Computed values

Crystal; Symmetry; Case; Functional; Remark; Defect formation enthalpy ΔH_f [eV]
tetragonal titanium molybdenum nitride TiMoN; P4/nmm, No. 129; neutral missing Ti atom (v(Ti)), vs. pure elements, 24 atoms/cell; PBEsol; -; 4.40
tetragonal Sr-Pt-Al compound Sr3Pt4Al4; I-42m, No. 121; neutral Pt-on-Al antisite (Pt(Al)), vs. pure elements, 33 atoms/cell; HSE06; doubtful: it includes the strain energy of another functional's geometry; 0.51
rhombohedral Ca-Rh-Al compound Ca2RhAl3; R-3m, No. 166; neutral Ca-on-Al antisite (Ca(Al)), vs. pure elements, 24 atoms/cell; mBEEF; doubtful: it includes the strain energy of another functional's geometry; 2.19
monoclinic hafnium vanadium oxide HfVO4; P2/c, No. 13; neutral Li at an interstitial site (Li(i)), vs. pure elements, 24 atoms/cell; r2SCAN; -; -0.52
rhombohedral mercury chromium fluoride HgCrF6; R-3, No. 148; neutral missing Cr atom (v(Cr)), vs. pure elements, 32 atoms/cell; r2SCAN+rVV10; -; 14.35
rhombohedral aluminum titanium carbide Al4Ti2C5; R-3m, No. 166; neutral missing Ti atom (v(Ti)), vs. pure elements, 33 atoms/cell; r2SCAN; -; 8.16
monoclinic Zn6S3Se2Te; Cm, No. 8; neutral Te-on-S antisite (Te(S)) (site 1 of 3), vs. pure elements, 36 atoms/cell; SevenNet-0 (machine-learned potential); -; 0.81
rhombohedral Hf-Ir-Al compound Hf2IrAl3; R-3m, No. 166; neutral Hf-on-Al antisite (Hf(Al)), vs. pure elements, 24 atoms/cell; MACE-MPA-0 (machine-learned potential); -; 0.91
rhombohedral Nb3MoS7Se; R3m, No. 160; neutral missing S atom (v(S)) (site 4 of 7), vs. pure elements, 36 atoms/cell; HSE06; doubtful: it includes the strain energy of another functional's geometry; 1.93
Y3Ni8Ag; Cm; neutral Y-on-Ni antisite (site 2 of 4), 36-atom cell, from the pure elements; PET-OMat-S (machine-learned potential); -; 2.51
ilmenite CdSnO3; R-3; neutral C interstitial, 40-atom cell, from the pure elements; LDA; doubtful: it includes the strain energy of another functional's geometry; 5.02
ScPt5Si; P4/mmm; neutral Pt-on-Si antisite, 28-atom cell, from the pure elements; r2SCAN; -; 4.10
monoclinic tantalum tungsten molybdenum carbide TaW2Mo3C3; Cm, No. 8; neutral missing C atom (v(C)) (next to 4 Mo, 1 Ta and 1 W), vs. pure elements, 27 atoms/cell; r2SCAN; doubtful: it includes the strain energy of another functional's geometry; 0.91
trigonal Cd5ZnS5Te; P3m1, No. 156; neutral missing Cd atom (v(Cd)) (site 5 of 5), vs. pure elements, 36 atoms/cell; mBEEF; doubtful: it includes the strain energy of another functional's geometry; 1.72
rhombohedral Ta-Nb-Fe compound Ta2NbFe9; R-3m, No. 166; neutral Nb-on-Fe antisite (Nb(Fe)) (site 2 of 3), vs. pure elements, 36 atoms/cell; BEEF-vdW; doubtful: it includes the strain energy of another functional's geometry; 0.58
MgScNi4; F-43m; neutral Mg-on-Ni antisite, 24-atom cell, from the pure elements; PBEsol; -; 1.18
tetragonal magnesium rhodium platinum boride MgRh2PtB; P4/mmm, No. 123; neutral missing B atom (v(B)), vs. pure elements, 30 atoms/cell; PBEsol; -; 1.15
hexagonal Pd-Sn compound Pd2Sn; P-62m, No. 189; neutral missing Sn atom (v(Sn)) (9-fold site), 27-atom simulation cell, Sn-rich chemical potentials; HSE06; doubtful: it includes the strain energy of another functional's geometry; 3.05
tetragonal HgZn2SSe2; I-4m2, No. 119; neutral S interstitial (S(i)), vs. pure elements, 30 atoms/cell; PBEsol; -; 1.13
orthorhombic Ti-Ta-Nb-Co compound TiTaNbCo9; Amm2, No. 38; neutral missing Co atom (v(Co)) (next to 8 Co, 1 Nb, 1 Ta and 2 Ti), vs. pure elements, 24 atoms/cell; PBEsol; doubtful: the cells may differ in a second way, such as a distortion that only some of them made, so their differences needn't come from the stated change; 2.16
BaPd2GeAs; I4/mmm; neutral Pd vacancy (5-fold site), 30-atom cell, from the pure elements; r2SCAN; -; 1.57
tetragonal Ca-Ir-Zn-Ga compound Ca2Ir3ZnGa4; P-4m2, No. 115; neutral C at an interstitial site (C(i)), vs. pure elements, 30 atoms/cell; HSE06; doubtful: it includes the strain energy of another functional's geometry; 1.84
Mg4Ag3; R-3; neutral Mg vacancy (next to 7 Ag and 7 Mg), 28-atom cell, Ag-rich; PBEsol; doubtful; -0.12
monoclinic Sn3PtS6Te2; Cm, No. 8; neutral missing S atom (v(S)) (site 1 of 4), vs. pure elements, 24 atoms/cell; PBEsol; -; 1.72